{"formula": "HCOOH* dissociation to HCOO* + H* on Br/Mo(110) with 5.3 Br atoms/nm²", "case": "1.12 nm² surface supercell", "xc": "harmonic transition-state theory on r2SCAN+rVV10//rev-vdW-DF2", "remark": "the same calculation in rev-vdW-DF2 missed its lab check on clean surfaces' barriers; the layer rearranges into a higher form than its reference, and a lower one may exist", "log₁₀ of the forward rate constant kf (s⁻¹) at 200 °C": 9.1, "log₁₀ of the forward rate constant kf (s⁻¹) at 300 °C": 10.0, "log₁₀ of the forward rate constant kf (s⁻¹) at 400 °C": 10.6, "log10(k_rev/s⁻¹) at 300 °C, per site at unit coverages": -0.8}
{"formula": "β-Si3N4(0001) with 6.0 OH/nm² and 6.0 NH/nm²", "case": "reaction O-[C4H12NSi]* + Hf(NMe2)4 → O-Hf(NMe2)3* + [C4H12NSi]NMe2 (Hf(NMe2)4 = tetrakis(dimethylamido)hafnium) at a full inhibitor layer of bis(dimethylamino)dimethylsilane (bound by SiMe2(NMe2)2 + H* → SiC4H12N* + C2H7N; 2.0 per nm²), 1.50 nm² periodic slab, gas held at 10 Pa", "xc": "transition-state theory on HSE06-D3(BJ)//r2SCAN+rVV10", "remark": "not checked against measurements; from a constrained structure, not a true saddle; the slab has a lower form; with estimated vibrations", "log k (base 10, k in s⁻¹) for the surface reaction from the adsorbed state at 250 °C": -23.0}
{"formula": "orthorhombic PtSi", "sg": "Pnma", "xc": "optB88-vdW//rev-vdW-DF2", "harmonic formation enthalpy at 298 K [eV atom⁻¹]": -0.584}
{"formula": "hydrogen interstitial defect in a-In-Zn-O, In/Zn = 1/2", "xc": "HSE06 (relaxed in HSE06)", "remark": "a learned potential made the glass; not checked against measurements; the RPA puts such levels lower in energy", "s.d. across samples of the charge transition level (CTL) for +1/-1 (each charge at its own lowest-energy site, hydride-only data for charge -1) [eV]": 0.09}